Computed values

With HSE06, we obtain for BaAg2Te2 [I4/mmm] a length of lattice vector a of 4.430 Å, a c lattice constant of 15.02 Å, a mass density of 6.851 g cm⁻³ and a mean NN distance of 3.054 Å. Calculations on CdAg2SiSe3Te [Cm] with HSE06 yield a length of lattice vector a of 8.507 Å, a lattice parameter b of 8.345 Å, a c lattice constant of 7.431 Å, a mass density of 5.481 g cm⁻³, a mean NN distance of 2.461 Å and a β angle of the conventional unit cell of 124.1 degrees. With r2SCAN+rVV10, we obtain for ScGe2SbSe5 [P3m1] a length of lattice vector a of 3.865 Å, a c lattice constant of 17.36 Å, a mass density of 5.226 g cm⁻³ and a mean NN distance of 2.656 Å. Calculations on GaInBP3 [P3m1] (-3% uniaxial strain along [0001]) with PBEsol yield a length of lattice vector a of 3.757 Å, a c lattice constant of 9.088 Å, a mass density of 4.310 g cm⁻³, a mean NN distance of 2.183 Å, a minimum first-shell distance around B of 1.916 Å and a largest B–ligand distance in the first coordination shell of 1.916 Å. With r2SCAN, we obtain for magnesium vanadium sulfide (MgV2S6) [C2/m] (-3% biaxial strain in the (001) plane) a length of lattice vector a of 11.44 Å, a lattice parameter b of 4.068 Å, a c lattice constant of 8.705 Å, a mass density of 2.640 g cm⁻³, a mean NN distance of 2.185 Å and a minimum first-shell distance around S of 2.058 Å. With r2SCAN, we obtain for Nb3CN2 [Amm2] a length of lattice vector a of 2.925 Å, a lattice parameter b of 9.212 Å, a c lattice constant of 5.220 Å, a mass density of 7.525 g cm⁻³, a mean NN distance of 2.094 Å and an average distance d_avg from N to the 5 nearest atoms of 2.157 Å. With r2SCAN, we obtain for cesium potassium hydride (CsK3H4) [I4/mmm] (+0.8% biaxial strain in the (001) plane) a length of lattice vector a of 5.964 Å, a c lattice constant of 11.64 Å, a mass density of 2.040 g cm⁻³, a mean NN distance of 2.845 Å, a minimum first-shell distance around Cs of 2.982 Å and a largest Cs–ligand distance in the first coordination shell of 3.105 Å. Calculations on strontium telluride [P63/mmc] (+2.4% uniaxial strain along [11-20]) with r2SCAN yield a length of lattice vector a of 4.662 Å, a c lattice constant of 8.085 Å, a mass density of 4.623 g cm⁻³, a mean NN distance of 3.371 Å, a minimum first-shell distance around Te of 3.371 Å and a largest Te–ligand distance in the first coordination shell of 3.391 Å. Experiment gives unstrained SrTe (rock-salt, Fm-3m) a density of 4.83 g/cm³. With r2SCAN, we obtain for Ca2LiPSe [P4/mmm] (-3% biaxial strain in the (001) plane) a length of lattice vector a of 5.251 Å, a c lattice constant of 4.480 Å, a mass density of 2.648 g cm⁻³, a mean NN distance of 2.637 Å, a minimum first-shell distance around Ca of 2.626 Å and a largest Ca–ligand distance in the first coordination shell of 2.626 Å. Calculations on PdK2F3Cl [Amm2] with r2SCAN yield a length of lattice vector a of 3.589 Å, a lattice parameter b of 9.649 Å, a c lattice constant of 7.982 Å, a mass density of 3.329 g cm⁻³ and a mean NN distance of 2.226 Å. With r2SCAN, we obtain for La2S2Te [P-3m1] a length of lattice vector a of 4.740 Å, a c lattice constant of 7.852 Å, a mass density of 5.104 g cm⁻³ and a mean NN distance of 2.961 Å. Calculations on AlSiCN [P3m1] with r2SCAN yield a length of lattice vector a of 3.091 Å, a c lattice constant of 5.022 Å, a mass density of 3.241 g cm⁻³ and a mean NN distance of 1.846 Å.